Calculated properties

1. Cu grain-boundary diffusion in the (11$\bar{2}$1)[1$\bar{1}$00] symmetric tilt GB of HCP Ru: DFT-PBEsol (remark: the same calculation in r2SCAN missed its lab check) activation enthalpy of diffusion in the [1$\bar{1}$00] direction, including any defect formation enthalpy 3.43 eV, activation enthalpy of diffusion in the [11$\bar{2}$$\bar{6}$] direction, including any defect formation enthalpy 3.43 eV, activation energy in the easiest direction minus the bulk value -1.59 eV, effective boundary activation energy with segregation, Q$_{gb}$ + E$_{seg}$, minus the bulk activation energy (lowest-Q direction) -2.15 eV